First-principles data

| crystal | symmetry | theory | remark | energy of mixing from PtS and PtO in the P42/mmc structure [meV/atom] |
|---|---|---|---|---|
| Pt2SO | Fmmm | AM05 | doubtful: it includes the strain energy of another functional's geometry | 56.56 |